Simulation summary

* trigonal titanium zirconium oxide (TiZrO) (P3m1): DFT-r2SCAN DOS near EF (about ±0.4 eV) 0.372 states/eV per atom, Voigt–Reuss–Hill shear modulus 103.0 GPa, Young's modulus (Voigt–Reuss–Hill average) 259.1 GPa, C11 321.1 GPa, C12 86.39 GPa, C13 118.9 GPa
* tin copper oxide (Sn3CuO4), P dopant on an O site (next to 4 Sn) in a sheet, 1 in every 16 substituted: r²SCAN+rVV10 DOS near EF (about ±0.4 eV) 0.323 states/eV per atom
* orthorhombic Zr4C3O (Cmmm), neutral vacant C site (site 2 of 2), simulation box of 32 atoms: DFT (LDA) DOS near EF (about ±0.4 eV) 0.278 states/eV per atom
* tetragonal nickel antimonide (Ni6Sb) (P4/mmm), neutral Sb antisite on the Ni site (site 1 of 3), simulation box of 28 atoms: DFT-r2SCAN DOS near EF (about ±0.4 eV) 0.928 states/eV per atom, degree of spin polarisation around EF -48.86 %, net μ_spin per cell 8.707 μB, maximum atom-resolved spin moment 0.701 μB
* tetragonal rhodium germanide (Rh5Ge7) (I4mm): r²SCAN+SOC DOS near EF (about ±0.4 eV) 0.395 states/eV per atom
* tetragonal Ti-Rh-Cu compound TiRhCu2 (I4/mmm): MGGAC DOS near EF (about ±0.4 eV) 0.399 states/eV per atom
* tetragonal cesium mercury fluoride (Cs2HgF5) (P4/mmm), neutral vacant F site (6-fold site), simulation box of 32 atoms: r²SCAN+SOC DOS near EF (about ±0.4 eV) 0.400 states/eV per atom
* Y8Sb3Te4S (R-3m), Si substituting for Sb, 1 in 6: DFT-PBEsol DOS near EF (about ±0.4 eV) 0.403 states/eV per atom